Calculated properties

DFT-PBE run on (11-20)-oriented BeGeAs2 surface (P3m1, #156), thickness t = 3.8 Å finished: CBM depth below vacuum = 4.12 eV
PW91 run on tetragonal ZrO2 (remark: doubtful: it includes the strain energy of another functional's geometry) finished: heat of formation = -3.50 eV per atom; vs measured: ZrO2 (baddeleyite, P21/c): formation enthalpy = -1097.5 kJ/mol (298 K)
DFT-HSE06 run on KCoO2 (Cmme, #67) finished: calculated width of the largest electronic gap close to EF = 3.200 eV, calculated HOMO-LUMO gap = 3.200 eV, maximum atom-resolved spin moment = 2.740 Bohr magnetons
DFT-PBEsol run on (100)-oriented Ca3Hg2 surface (P4/mbm, #127), thickness t = 4.2 Å finished: electron work function = 3.06 eV
DFT-PBE run on (110)-oriented Si-III surface, H-passivated thin film, t = 11.8 Å finished: valence band maximum below the vacuum level = 4.37 eV
TPSS run on TiTaNb2C2 (P3m1, #156) finished: DOS within ~0.4 eV of EF = 0.576 states/eV per atom
DFT-r2SCAN run on CoCr2O4 (I4_1/amd, #141), substitutional Mn on the Co site, 1/4 substitution finished: a = 5.904 angstrom, lattice constant c = 8.354 angstrom, avg. dopant–NN distance (4 neighbors) = 2.009 angstrom, relative change in volume per atom = 0.968 %
DFT-PBE run on La2ScFeO6 (P-6m2), (11-20) surface, 7.6 Å film (remark: not the ground state) finished: specific surface energy = 0.45 J m⁻²
PBE0@PBE run on ordered Ta0.75Nb0.25NO (Cm, #8) finished: calculated width of the largest electronic gap close to EF = 4.046 eV, calculated HOMO-LUMO gap = 4.046 eV
DFT (LDA) run on SnO (Pmn2_1, #31), two-dimensional (2D) nanosheet, 1L (remark: doubtful: it relaxed to a cell whose proportions differ from the given one's by over 8%) finished: electron band mass = 0.39 mₑ
DFT (LDA) run on W4Re (R-3m, #166) finished: DOS within ~0.2 eV of EF = 0.661 states/eV per atom
DFT-PBEsol run on AuCu2Sn3 (C2/m, #12) finished: closest atom–atom distance = 2.589 angstrom
DFT-PBEsol run on Mg3Zn2O5 (C2/m), neutral O vacancy (next to 3 Mg and 3 Zn), 30-atom cell finished: avg. 1NN radial relaxation around the defect (+ outward, − inward) = -0.059 angstrom, maximum change in position of a host atom = 0.262 angstrom
DFT-PBEsol run on Ti2N2O (Cmc21) finished: lowest q = 0 optical phonon frequency ν_opt (minus sign if imaginary) = 106.7 cm-1
BLYP run on (11-20)-oriented ordered Ta0.5Nb0.5C surface (P-6m2, #187), thickness t = 5.5 Å finished: electron work function = 3.40 eV
PET-OMat-S (machine-learned potential) run on CuAl7 (P2/m), Pb substituting for Al (site 2 of 5), 1 in 28 finished: energy of substitution = 1.59 eV